Computed values

O vacancy with added N near the amorphous SiO₂/amorphous InGaZnO₄ interface (model 2), 1.8 Å deep in a-SiO₂, measured from interface 2 by HISS (remark: one site in one model; shallow levels aren't counted) -> stable charge state at the VBM of amorphous InGaZnO₄ 3 e, stable charge state with the Fermi level at the conduction band minimum of a-InGaZnO₄ -1 e